{"formula": "H at an interstitial site in amorphous In-Ga-Zn oxide (In:Ga:Zn = 4:1:1 at. ratio)", "case": "average of 3 sites where the hydroxyl oxygen has 2 In and 1 Ga neighbors", "xc": "hybrid DFT (HSE06)", "remark": "a learned potential made the glass; not checked against measurements", "Ea,min (single proton hop to another O, q = +1) [eV]": 0.51}
{"formula": "substitutional H on an O site (H_O) in amorphous InGaZnO4 quenched at 270 K/ps", "case": "mean of the values at the individual sites", "xc": "hybrid DFT (HSE06)", "remark": "a learned potential made the glass; not checked against measurements; in r2SCAN it would probably ionise first at some sites", "minimum barrier for a single hop converting M–H to hydroxyl, q = +1 [eV]": 1.35, "minimum one-step diffusion barrier for H hopping between metal neighbors in the +1 charge state [eV]": 1.47}
{"formula": "one H atom captured in an O vacancy in a-InGaZnO_x (In:Ga:Zn = 1:4:1)", "case": "mean over 3 sites with 1 In + 1 Ga + 1 Zn around the site", "xc": "hybrid DFT (HSE06)", "remark": "a learned potential made the glass; not checked against measurements", "minimum barrier for a single hop converting M–H to hydroxyl, q = +1 [eV]": 1.41}
{"formula": "one H atom captured in an O vacancy in a-InGaZnO_x (In:Ga:Zn = 2:3:1)", "case": "mean of the values at the individual sites", "xc": "DFT (r2SCAN)", "remark": "a learned potential made the glass; not checked against measurements; in r2SCAN it would probably ionise first at some sites", "minimum barrier for a single hop converting M–H to hydroxyl, q = +1 [eV]": 1.25, "minimum one-step diffusion barrier for H hopping between metal neighbors in the +1 charge state [eV]": 1.26}
{"formula": "H at an interstitial site in amorphous In-Ga-Zn oxide (In:Ga:Zn = 2:1:2 at. ratio)", "case": "mean of the values at the individual sites", "xc": "hybrid DFT (HSE06)", "remark": "a learned potential made the glass; not checked against measurements", "Ea,min (single proton hop to another O, q = +1) [eV]": 0.79}
{"formula": "O-site vacancy in 5:1 In:Zn amorphous oxide (cation atomic ratio)", "case": "mean of the values at the individual sites", "xc": "hybrid DFT (HSE06)", "remark": "a learned potential made the glass; not checked against measurements", "minimum activation energy for a single vacancy jump, charge state +2 [eV]": 0.56}
{"formula": "two H sitting in one O vacancy of amorphous In-Ga-Zn oxide having In:Ga:Zn = 1:2:1", "case": "mean of the values at the individual sites", "xc": "DFT (r2SCAN)", "remark": "a learned potential made the glass; not checked against measurements", "lowest energy barrier for converting two metal-bonded hydrogen atoms into one metal-bonded hydrogen and a hydroxyl group in a single hop (charge state 0) [eV]": 1.12, "minimum one-step diffusion barrier for H hopping between metal neighbors in the 0 charge state [eV]": 0.63}
{"formula": "H at an interstitial site in amorphous In-Ga-Zn oxide (In:Ga:Zn = 1:1:2 at. ratio)", "case": "average of 8 sites where the hydroxyl oxygen has 1 In and 2 Zn neighbors", "xc": "hybrid DFT (HSE06)", "remark": "a learned potential made the glass; not checked against measurements", "Ea,min (single proton hop to another O, q = +1) [eV]": 0.79}